B3LYP-D4/C-PCM with no outer waters run on uncharged aqueous species [Au(C₂H₃O₂)(H₂O)], linear, singlet, ligand bound by 1 carboxyl O; ligand, in any protonation state: acetate finished: bond length from Au to the ligand's carboxyl O = 2.025 Å, bond length from Au to water = 2.089 Å